Simulation summary

Crystal; Symmetry; Case; Theory; Remark; Result
BaTiAs2O8; C2/m; -; DFT-HSE06; -; ΔH_f -2.2 eV per atom
Cs2NaScCl6 double perovskite; Fm-3m; +2% biaxial strain in the (001) plane; rSCAN; -; "total energy per atom referenced to zero strain 2.128 meV atom⁻¹; direction-averaged in-plane stress σ_ip (positive for tension) 0.924 GPa"
Sc4BiSe3; I4/mmm; -; DFT-r2SCAN; -; volume per atom 22 Å3/atom
Hf5ZrZn2O2; Amm2; under 8 GPa pressure; DFT-r2SCAN; -; volume per atom 16 Å3/atom
Ir2Rh4Al3Ga3; Pmmm; +0.8% [100] uniaxial strain; DFT-PBEsol; -; "total energy per atom referenced to zero strain 0.463 meV atom⁻¹; uniaxial stress σ (positive in tension) 1.148 GPa"
Pd8Ni3Pt; P1; +1.6% [100] uniaxial strain; PET-OMat-S (machine-learned potential); -; volume per atom 14 Å3/atom
Ti4InGeN2; P-6m2; -; optB88-vdW; doubtful: it includes the strain energy of another functional's geometry; ΔH_f -1.2 eV per atom
Yb3Ag2HgGe3; Imm2; -; SevenNet-l3i5 (machine-learned potential); -; K_0 57 GPa